Computed values

We ran r2SCAN+D4 on Cs5F4I [C2/m] and found that its volume is 33.5 Å³/atom.
When Hf<sub>2</sub>OSe [R3m, no. 160] is calculated with MACE-MPA-0 (machine-learned potential), the volume is 15.4 Å³/atom.